Calculations on Pb3Zn3WO6(PO4)2 (P321) with r2SCAN+rVV10 yield a formation energy of -2.05 eV/atom.